Calculated properties

rhombohedral InGaZnO4 (indium gallium zinc oxide) (space group R3m, rhombohedral) | r2SCAN | calculated minimum direct band gap 1.766 eV [observed: InGaZnO4 (R-3m): band gap 3.5 eV (single crystal)]
intermetallic MnRh, film, in (110) orientation,, about 8 Å thick, with Fe for the outermost Mn | PBEsol | electron work function 4.91 eV
monoclinic SbNbSe4 (space group P2/m, monoclinic), 2D form, 1 layer | PBE+D3(BJ) | electron work function 5.24 eV
zinc-blende aluminium arsenide(110) slab (space group F-43m, cubic), 6.0 Å film | MACE-MPA-0 (machine-learned potential) | surface energy 0.65 J/m2
monoclinic hafnium vanadium sulfide HfVS4 (space group P2/m, monoclinic), 2D form, 1 layer | LDA (remark: doubtful: it includes the strain energy of another functional's geometry) | E_f -1.21 eV per atom
cubic Ag (metallic silver) (space group Fm-3m, cubic), (110) face, 10.0 Å film | rev-vdW-DF2 (remark: doubtful: it includes the strain energy of another functional's geometry) | surface energy 1.18 J/m2 [observed: Ag (Fm-3m): mean surface energy 1.1 J/m²]
tetragonal ruthenium palladium aluminum iodide RuPd4AlI2 (space group I4/mmm, tetragonal), 2D form, 1 layer | PBE+D3(BJ) | nearest-neighbor distance averaged over all atoms 2.711 Å | distance between the outermost atomic planes 7.739 Å | lattice parameter a 3.894 Å
monoclinic In4GaP3As2 (space group Cm, monoclinic), neutral P_i defect, 30-atom cell, from the pure elements | PBE+D4 (remark: doubtful: it includes the strain energy of another functional's geometry) | E_form 1.92 eV
cubic calcium lead fluoride Ca3PbF8 (space group Pm-3m, cubic), S_F defect, 1 in 16 | MS2 | total spin moment ms of the cell 1 Bohr magnetons | maximum local spin moment 0.353 Bohr magnetons
orthorhombic Ta2VCN2(010) slab (space group Amm2, orthorhombic), 9.0 Å film | PBE | electron work function 4.28 eV
cubic Co (cobalt metal) (space group Fm-3m, cubic), (111) face, 6.0 Å film | PBE | net magnetic moment μ 1.67 μ_B/atom
rhombohedral CdHfO3 (cadmium hafnate) (space group R3c, rhombohedral), (11-20) face, 8.3 Å film | PBE (remark: doubtful: it includes the strain energy of another functional's geometry) | surface energy 1.15 J/m2
SnPtS4 (space group P2/m), sheet, 1 layer | PW91 | conduction band minimum below the vacuum level 4.76 eV
TaN (space group P-62m) | PBEsol | E_f -1.33 eV per atom [observed: TaN (hexagonal): formation enthalpy -1.3 eV/atom (298 K)]
orthorhombic intermetallic Ta2NbWAl12 (space group Pmmm, orthorhombic), neutral W_Ta defect, 32-atom cell, from the pure elements | PBEsol | E_form 0.90 eV
Td-tantalum iridium tetratelluride, 2D form, 1 layer | r²SCAN+D3(BJ) | energy of cleavage 0.43 J/m2
cubic intermetallic BeCo(110) slab (space group Pm-3m, cubic), 7.3 Å film | PBE | nearest-neighbor distance averaged over all atoms 2.237 Å | vertical distance between the film's topmost and bottommost nuclei 5.619 Å | minimum interatomic distance 2.231 Å
Na2TaNbO6 (space group R3) | PBEsol | CBM effective mass 0.58 mₑ
CdZn4SSe4 (space group Imm2), (100) surface, 6.1 Å film | PET-OMAD-S+D3(BJ) (machine-learned potential) | surface energy 0.69 J/m2
tungsten molybdenum telluride WMoTe4, Br_Te defect (next to 2 Mo and 1 W) in a sheet, 12.5% Br | r2SCAN (remark: doubtful) | electron work function 4.14 eV
wurtzite aluminium nitride(11-20) slab (space group P6_3mc, hexagonal), 4.7 Å film | LDA | calculated bandgap energy 2.00 eV [observed: bulk AlN (wurtzite, P63mc): band gap 6.2 eV (298 K)]
cubic zinc cadmium sulfide ZnCd3S4 (space group P-43m, cubic) | PBE0@PBE | calculated largest Eg near the Fermi energy 2.844 eV | calculated occupied-unoccupied gap 2.844 eV
tetragonal LaTeF(100) slab (space group P4/nmm, tetragonal), 10.6 Å film | r²SCAN+rVV10 (remark: doubtful: it includes the strain energy of another functional's geometry) | surface energy 0.73 J/m2
rhombohedral zirconium hafnium carbide ZrHfC2 (space group R-3m, rhombohedral) | LDA (remark: doubtful: it includes the strain energy of another functional's geometry) | E_f -0.97 eV per atom